Relaxed structures from a DFT study of the gas-phase ligand exchange ZrF4 + TiCl4 → ZrClF3 + TiCl3F

They can include metastable forms and fragments. Learned potentials proposed many of the starting structures.

The products' complex (4 Cl, 4 F, 1 Ti and 1 Zr atoms, singlet), relaxed in ωB97X-D3(BJ):
10
pbc="F F F"
Zr 1.124 -1.26 0.425
F 2.38 -0.523 1.624
F 0.79 -2.928 1.244
F 0.784 0.828 -0.253
F -0.839 -0.747 0.469
Ti -1.064 1.217 -0.32
Cl 1.993 -1.826 -1.662
Cl -0.723 3.196 -1.123
Cl -2.169 1.697 1.472
Cl -2.276 0.346 -1.876

An intermediate (4 Cl, 4 F, 1 Ti and 1 Zr atoms, singlet), relaxed in ωB97X-D3(BJ):
10
pbc="F F F"
Zr -0.21 -1.762 0.578
F 0.74 -0.18 -0.653
F 1.526 -2.111 1.244
F -0.615 -2.616 -1.06
F -1.287 -2.739 1.79
Ti 0.227 1.628 -0.565
Cl -1.317 0.371 1.145
Cl -1.585 2.322 -1.507
Cl 0.837 2.877 1.083
Cl 1.684 2.21 -2.053

An intermediate (4 Cl, 4 F, 1 Ti and 1 Zr atoms, singlet), relaxed in ωB97X-D3(BJ):
10
pbc="F F F"
Zr -0.571 -1.452 -0.31
F 0.079 -2.45 -1.778
F -0.523 0.45 -1.158
F -2.434 -1.761 -0.35
F 0.028 -2.418 1.21
Ti 0.541 1.53 0.219
Cl -1.019 0.598 1.557
Cl 1.673 2.476 1.795
Cl 1.945 -0.205 -0.099
Cl 0.282 3.231 -1.088
